zinc blende TiC(110) slab, 11.7 Å slab by SevenNet-l3i5 (machine-learned potential) => E_surf 1.8 J m⁻²; vs expt.: TiC (Fm-3m): mean surface energy = 1.19 J/m² (polycrystal)
rhombohedral Ni3S2(0001) slab, 11.7 Å slab by PBEsol => E_surf 1.5 J m⁻²
Ga2Al2GeO8 [C2/m], (001) surface, 22.9 Å film by WC (remark: doubtful: it includes the strain energy of another functional's geometry) => E_surf 1.8 J m⁻²
NiCu [P-6m2], (11-20) surface, 7.4 Å film by EAM (force field) => E_surf 2.8 J m⁻²
tetragonal NiCoSi4(101) slab [#123], 12.3 Å slab by rVV10 (remark: doubtful: it includes the strain energy of another functional's geometry) => E_surf 1.4 J m⁻²
hexagonal InNi4Sb(11-20) slab [#187], 4.3 Å slab by PBE => E_surf 1.0 J m⁻²
chalcopyrite-type CuPN2(110) slab, 9.3 Å slab by PBE+D3(BJ) (remark: doubtful: it includes the strain energy of another functional's geometry) => E_surf 1.9 J m⁻²
tetragonal TaP(110) slab [#109], 3.5 Å slab by PBEsol => E_surf 2.5 J m⁻²
NiAs-type NiBi(10-10) slab [#194], 7.1 Å slab by PBEsol => E_surf 0.9 J m⁻²
SnGeO4 [P-421m], (001) surface, 6.1 Å film by rigid-ion Morse (force field) => E_surf 1.8 J m⁻²
Hf2TiMoC4 [C2/m], (010) surface, 6.3 Å film by PBE (remark: doubtful: it includes the strain energy of another functional's geometry) => E_surf 3.2 J m⁻²
NiAs-type PtSn [P63/mmc], (10-10) surface, 10.7 Å film by PET-OMat-S (machine-learned potential) => E_surf 0.8 J m⁻²
trigonal ordered Mg0.5Cd0.5S0.5Se0.5(11-20) slab [#156], 6.3 Å slab by SevenNet-0 (machine-learned potential) => E_surf 0.4 J m⁻²
tetragonal AlRu2Ti(110) slab [#123], 4.3 Å slab by PBE (remark: doubtful: it includes the strain energy of another functional's geometry) => E_surf 2.4 J m⁻²
TaN [P63/mmc], (10-10) surface, 10.0 Å film by SevenNet-0 (machine-learned potential) => E_surf 1.5 J m⁻²
delta-HfN(001) slab, 9.0 Å slab by PBEsol => E_surf 1.8 J m⁻²
pyrite-type NiP2(001) slab, 13.5 Å slab by WC (remark: doubtful: it includes the strain energy of another functional's geometry) => E_surf 1.4 J m⁻²
orthorhombic NbTi4N5(001) slab [#71], 15.0 Å slab by LDA (remark: doubtful: it includes the strain energy of another functional's geometry) => E_surf 3.2 J m⁻²
orthorhombic FeTiB2(100) slab [#31], 4.5 Å slab by r2SCAN (remark: not the ground state; doubtful: it includes the strain energy of another functional's geometry) => E_surf 3.2 J m⁻²
cubic Mo(110) slab [#229], 6.7 Å slab by CHGNet 0.3.0 (machine-learned potential) => E_surf 1.9 J m⁻²; vs expt.: Mo (Im-3m): mean surface energy = 1.96 J/m² (at melting point)
monoclinic ordered In0.25Al0.75N(010) slab [#8], 6.4 Å slab by PBEsol => E_surf 1.9 J m⁻²
monoclinic Cu5Ni(010) slab [#12], 3.8 Å slab by MEAM (force field) => E_surf 1.4 J m⁻²
tetragonal CoLaSi(100) slab [#129], 6.0 Å slab by MACE-MPA-0 (machine-learned potential) => E_surf 1.1 J m⁻²
cubic BaCl2(111) slab [#225], 12.8 Å slab by PBEsol => E_surf 0.2 J m⁻²
B2 GaCo(110) slab, 8.1 Å slab by MACE-MPA-0 (machine-learned potential) => E_surf 1.5 J m⁻²
cubic AlN(110) slab [#216], 4.6 Å slab by MACE-MPA-0 (machine-learned potential) => E_surf 2.3 J m⁻²
cubic PtNa2H6(110) slab [#225], 7.7 Å slab by TPSS (remark: doubtful: it includes the strain energy of another functional's geometry) => E_surf 0.2 J m⁻²
tetragonal Ni2LuB2C(100) slab [#139], 5.1 Å slab by MACE-MPA-0 (machine-learned potential) => E_surf 2.1 J m⁻²
InGaAlN3 [P21], (001) surface, 9.8 Å film by PET-OMat-S (machine-learned potential) => E_surf 1.8 J m⁻²
NbRu2Al [P4/mmm], (110) surface, 6.5 Å film by CHGNet 0.3.0 (machine-learned potential) => E_surf 1.3 J m⁻²
CuPt-ordered In0.5Ga0.5As(11-20) slab [#160], 4.2 Å slab by PBE (remark: doubtful: it includes the strain energy of another functional's geometry) => E_surf 0.4 J m⁻²
orthorhombic Cu4NbTi(110) slab [#38], 5.7 Å slab by r2SCAN (remark: doubtful: it includes the strain energy of another functional's geometry) => E_surf 2.1 J m⁻²